{"formula": "wurtzite AlN", "sg": "P63mc", "case": "Be on Al's site next to a vacancy of N, charge +1, spin 1/2, about Cs symmetry, nucleus: Al with 3 N at 1.84 to 1.85 Å, with the most spin, mean of 2 alike", "xc": "DD-PBE0 on HSE06 geometries", "quadrupole coupling constant CQ(²⁷Al) [MHz]": 21.5, "local spin population from Voronoi analysis [electrons]": 0.244}
{"formula": "α-Al2O3", "case": "Ca replacing Al complexed with F replacing O (Ca_Al–F_O), charge +1, spin 1/2, about C1 symmetry, nucleus: Al with 6 O at 1.85 to 1.97 Å, 1.87 Å from the atom with the most spin", "xc": "PBEsol on HSE06 geometries", "quadrupole coupling constant CQ(²⁷Al) [MHz]": 1.44, "local spin population from Voronoi analysis [electrons]": -0.003}